First-principles data

compound; system; functional; remark; log10 of the net rate per site in s⁻¹ at 150 °C, ignoring competing reactions; log10 of the net rate per site in s⁻¹ at 250 °C, ignoring competing reactions; log10 of the net rate per site in s⁻¹ at 350 °C, ignoring competing reactions; log10 of the net rate per site in s⁻¹ at 450 °C, ignoring competing reactions
amorphous SiO2 substrate (OH density 4.1/nm²) after the Ru(tmm)(CO)3 precursor chemisorbs on O-H* without ligand loss to give O-Ru(CO)3(tmm·H)*; reaction Ru(CO)3(tmm·H)* + H2 → RuH(CO)3* + tmm·H2, 10 Pa gas pressure, 1.45 nm² cell; transition-state theory on ωB97M-V//r²SCAN+rVV10; "not checked against measurements; one patch of a glass that a learned potential made; the slab has a lower form"; -10.3; -7.6; -5.8; -4.5